Simulation summary

compound  theory  remark  result
Pt/WC(0001) (W-terminated, clean), single adatom  RPBE  the same calculation in r2SCAN+rVV10 missed its lab check on barriers  activation energy for adatom hopping along the easiest direction 0.605 eV
a single Ag adatom on bare Si(100), with buckled dimers (p(2×2))  rev-vdW-DF2  the same calculation in r2SCAN+rVV10 missed its lab check on barriers  activation energy for adatom hopping along the easiest direction 0.403 eV; hopping diffusion barrier along the second easiest direction 0.631 eV